DFT results

formula; system; functional; remark; result
β-gallium oxide; defect pair of a magnesium dopant on a gallium site and an oxygen-site vacancy, charge -1, on the O site with 3 Ga at 1.84 to 1.94 Å and the Ga site with 6 O at 1.94 to 2.07 Å, atom: Mg with 5 O at 1.97 to 2.09 Å, part of the defect; HSE06 ΔSCF on r²SCAN geometries; "such values missed their lab check, which had only other elements; the frozen core may make Mg's shifts 10 to 20% too large"; Mg 2p core-level shift with respect to Mg_Ga in the -1 charge state 0.46 eV
gas-phase dissociative ionization e⁻ + SnH(vinyl) → SnH⁺ + C2H3 + 2 e⁻; -; CCSD(T)//ωB97X-D3(BJ); not checked against measurements; thermodynamic energy threshold E_thr at 0 K 10.04 eV